Computed values

## an O vacancy with added H near the interface of amorphous SiO2 on amorphous InGaZnO4, 5.6 Å into the amorphous SiO2 from interface 1
r2SCAN meta-GGA results
remark: one site in one model; the passivant doesn't stay bonded at the defect; an unsure charge correction; its depth differs with its charge; not checked against measurements
ΔE_pass relative to H2 molecules, E_F at mid-gap of a-InGaZnO4 (negative = exothermic): -1.40 eV